{"formula": "Rb2Cu2TiTe4", "sg": "C222", "case": "Se substituting for Te, 1 in 16", "xc": "MACE-MPA-0 (machine-learned potential)", "ΔE_sub [eV]": -0.51}